Simulation summary

At the DFT-PBE level, Co3Pd2BiAs (space group Fd-3m) shows an atomic volume of 15 Å³ per atom.

At the MACE-MPA-0 (machine-learned potential) level, Li2TaNbO6 (space group R3, #146) shows an atomic volume of 11 Å³ per atom.